MoCoNi2Si5 in Imm2, +1% (100) biaxial strain
functional: DFT (PBEsol)
density of states within about 0.2 eV of the Fermi energy: 0.563 states/eV per atom
energy difference ΔE with respect to the unstrained lattice: 2.583 meV per atom
⟨σ∥⟩ (tension positive): 3.180 GPa

In4NPSb2 in R3m
functional: DFT (r2SCAN)
density of states within about 0.2 eV of the Fermi energy: 0.127 states/eV per atom

BaHgSi in P63/mmc
functional: HSE12
density of states within about 0.2 eV of the Fermi energy: 0.122 states/eV per atom

HgSnSeTe in P3m1
functional: SCAN
density of states within about 0.2 eV of the Fermi energy: 0.244 states/eV per atom

Mn3Sn in Pm-3n, lattice fixed to that of V3Sn
functional: DFT (PBEsol)
remark: doubtful: two programs disagree under PBEsol
density of states within about 0.2 eV of the Fermi energy: 1.948 states/eV per atom

FeHg2Al3Ga3 in P-62m
functional: DFT (PBEsol)
density of states within about 0.2 eV of the Fermi energy: 0.556 states/eV per atom
spin polarization P close to the Fermi level: -16.95 %
maximum spin magnetic moment on a single atom: 0.582 μ_B

Sr2CuPd3P4 in P-4m2, -1.5% biaxial strain in the (001) plane
functional: DFT (r2SCAN)
remark: doubtful
density of states within about 0.2 eV of the Fermi energy: 0.320 states/eV per atom
energy difference ΔE with respect to the unstrained lattice: 3.891 meV per atom

AgAu2Fe4 in Cmmm
functional: MS-B86bl
density of states within about 0.2 eV of the Fermi energy: 0.655 states/eV per atom
spin polarization P close to the Fermi level: -51.01 %
maximum spin magnetic moment on a single atom: 2.712 μ_B